First-principles data

At the DFT (r2SCAN) level, the TiFe₇(411) surface in Im3̄m shows a surface energy of 2.53 J/m^2.
At the DFT (r2SCAN) level, the NaPrPb(102) surface in Pnma shows a surface energy of 0.70 J/m^2.
According to DFT-PBEsol, the Mo₅Ge₃(001) surface in I4/mcm has a surface energy of 2.05 J/m^2.
According to DFT (r2SCAN), the L12 NbRu₃(111) surface has a surface energy of 2.41 J/m^2.
According to DFT (r2SCAN), the PdAg₅(001) surface in Cmmm has a surface energy of 1.13 J/m^2.
According to r²SCAN+rVV10, the (001) surface of Hf3SiO8 in I-42m has a surface energy of 1.68 J/m^2.
According to DFT (r2SCAN), the V₂SiO₅(011) surface in P1̄ has a surface energy of 1.34 J/m^2.
According to DFT (r2SCAN), the LaAg₈Al₄(301) surface in I4/mmm has a surface energy of 1.17 J/m^2.